Simulation summary

rhombohedral RbSmS2(10-11)/orthorhombic antimony selenide (101) junction by r2SCAN+rVV10 => separation work 0.478 J/m^2, shortest interatomic distance across the interface 2.44 Å, dipole-induced potential shift at the interface -1.65 eV